First-principles data

Br4 Li1 Rb3 (C2/m, monoclinic) / the Bethe-Salpeter equation for an X-ray absorption spectrum (on r2SCAN's bands) / Bethe–Salpeter Li 1s photoabsorption cross section at the lowest-energy peak 9.90 Mb
Al1 Cl6 Cs2 Li1 (P-3m1, trigonal) / the Bethe-Salpeter equation for an X-ray absorption spectrum (on r2SCAN's bands) / Bethe–Salpeter Li 1s photoabsorption cross section at the lowest-energy peak 18.8 Mb
Al1 F5 Li1 Rb1 (C2/c, monoclinic) / the Bethe-Salpeter equation for an X-ray absorption spectrum (on r2SCAN's bands) / Bethe–Salpeter Li 1s photoabsorption cross section at the lowest-energy peak 9.60 Mb